Calculated properties

According to r²SCAN+rVV10, the etch step (*Ge)(*GeH)(*Si)Si(OH) + H2O(g) + H2O(g) → (*GeH)(*Si)Si(OH)2 + *GeH + H2O(g) (H2O breaking the Si-Ge back bond, with a second H2O as the proton's relay) on Si0.5Ge0.5(100) with Si–OH and Ge–H on every dimer, alternating between the two sides of the row (at the Si that starts bonded to O at 1.66, Si at 2.36, Ge at 2.39 and Ge at 2.47 Å, whose 2.39 Å bond breaks, 1.22 nm² cell) (remark: one random arrangement of the alloy) has a Si-O distance at the transition state (a bond that the reaction forms) of 1.70 Å, a O-H distance at the transition state (a bond that the reaction forms) of 1.03 Å, a Ge-H distance at the transition state (a bond that the reaction forms) of 1.83 Å, a O-H distance at the transition state (a bond that the reaction breaks, shorter of two) of 1.20 Å, a O-H distance at the transition state (a bond that the reaction breaks, longer of two) of 1.48 Å and a Si-Ge distance at the transition state (a bond that the reaction breaks) of 3.50 Å.